First-principles data

Compound; System; Method; Remark; Reaction energy with each species adsorbed separately [eV]
surface reaction Mo(N(CH3)2)2(ads) → Mo(N(CH3)2)(ads) + N(CH3)2(ads) on Mo(110); -; r²SCAN+rVV10//rev-vdW-DF2; this method puts whole depositions too far uphill; 0.59
reaction Ru(dmpd)* + O* → Ru* + CH3C(CH2)CHC(CH3)CH2O* on Ru(10-11); dmpd: 2,4-dimethylpentadienyl; rev-vdW-DF2; this method puts whole depositions too far uphill; 1.10